{"formula": "Zr2NbAu", "sg": "P4/mmm, tetragonal", "xc": "r2SCAN", "remark": "metallic, and in good metals electrons carry most of the heat", "electronic thermal conductivity LσT at 300 K (Wiedemann–Franz) [W/(m·K)]": 23, "Pugh's ratio B/G": 3.50, "longitudinal speed of sound [km s⁻¹]": 4.33, "transverse speed of sound [km s⁻¹]": 1.97, "vm [km s⁻¹]": 2.22, "θD [K]": 243, "minimum lattice contribution to the thermal conductivity [W/(m·K)]": 0.62}